DFT results

1. the second transition state in the aqueous cleavage of the Si-Si bond of SiH(SiH3)2-SiH3 (a cluster model of silicon) by OH⁻, 2 further explicit waters, etchant at 1 mol/L, associative path; at this point: Si-Si breaks: B3LYP-D4/C-PCM length of the Si–Si bond to the leaving group 2.793 Å, imaginary frequency (absolute value) 61 cm⁻¹
2. oxidation of the Cd–Te bond in the CdTe cluster model Cd(OH)(H2O)2-TeH by Br2 in aqueous solution, 1 M etchant, +3 explicit H2O, multi-step oxidation: ωB97M-V/C-PCM//B3LYP-D4 (remark: this method missed its lab check; no saddle was found, so a constrained structure stands in for it; in ωB97M-V/SMD it lies below a neighboring minimum, so is no barrier from that side; a structure keeps a stray imaginary mode; includes the metal's uptake of water; the metal may hold too few waters) ΔG(separated reactants → TS2) for Br–Br bond cleavage at 25 °C -78.3 kJ mol⁻¹
3. Cl diffusion along the coincidence-site-lattice interface between Cu(111) and N-terminated WC-structured TaN(0001), periodic interface cell with 4:3 surface cells, 30° between the lattices, TaN strain -0.6% × -0.6%: PBEsol (remark: the same calculation in r2SCAN missed its lab check; an idealized interface) energy of the segregated solute minus that at its most stable site in bulk Cu -0.21 eV
4. SiO2(101) surface (α-cristobalite) bearing 4.9 OH/nm² as single silanols, reaction O-Mg(C5H5)* + O3 → O-Mg(C5H5O3)* (oxidant's insertion; following O-H* + MgCp2 → O-Mg(C5H5)* + CpH; the grafted Mg is bonded to one O and one OH of the surface), 1.63 nm² simulation cell: RPBE//r2SCAN+rVV10 (remark: not checked against measurements) energy of adsorption before reaction, with negative values for bound states 0.01 eV, E_rxn at the most stable site found (product vs. separated reactants) -0.38 eV